Calculated properties

[r²SCAN] C54 TiSi2(001) / 7.7 N atoms per nm² / bcc Mo(110) junction, stack reads bottom to top, 4-to-11 surface-cell matching with strain ≤ 2%, crystal-to-crystal rotation of close-packed rows 13°, lattice constants a < b < c (remark: an idealized interface; a lower structure may exist): mean Bader charge of the interlayer's N atoms = -1.49 e, shortest nitrogen-silicon distance = 2.96 angstrom, shortest nitrogen-titanium distance = 2.10 angstrom, shortest nitrogen-molybdenum distance = 1.95 angstrom